Simulation summary

## La5ScIn6 in Immm
r2SCAN results
bare Drude plasma energy: 2.64 eV
smallest eigenvalue of the unscreened plasma frequency tensor: 2.23 eV
first (lowest) plasmon energy: 11.72 eV
localized surface plasmon resonance quality factor −ε1/ε2 at 633 nm: 0.11
absorptance averaged over the solar spectrum in the opaque limit: 40 %
daylight transmission at 10 nm thickness: 21 %

## triclinic C15H16N5O3 in P-1
r²SCAN+rVV10 results
number of 2p electrons per nitrogen atom in filled states: 3.0
DOS-weighted average of E − E_VBM over occupied N 2p states: -5.22 eV